Computed values

| Formula | System | Theory | Remark | Result |
|---|---|---|---|---|
| O adatom on the mixed Al/Ni-terminated NiAl(110) surface | O at 1.4 at./nm², strongest binding site | BEEF-vdW on rescaled rev-vdW-DF2 geometries | the same calculation in rev-vdW-DF2 missed its lab check on pure metals | energy change on adsorbing one oxygen atom from gaseous H₂O, leaving H₂ in the gas phase (negative if energy is released) -0.75 eV |
| bare Cu(111) | reaction [C6H6N]* + CoCp2 → C5H5* + [C6H6N]Co(C5H5) (CoCp2 = bis(cyclopentadienyl)cobalt) at a full inhibitor layer of aniline (bound by aniline → C6H6N* + ½ H2; 5.4 per nm²), 1.48 nm² cell, gas at 10 Pa | transition-state theory on optB88-vdW//r2SCAN+rVV10 | not checked against measurements; a surface atom is drawn up, over an unknown barrier; an inhibitor lifts off the surface, over an unknown barrier; from a constrained structure, not a true saddle; with estimated vibrations | Arrhenius parameter Ea for the rate constant from the adsorbed state at 250 °C 2.98 eV; common logarithm of the forward reaction rate coefficient (per second, from the adsorbed state) at 250 °C -17.5; lg of the reactive collision probability at the surface at 250 °C -27.6 |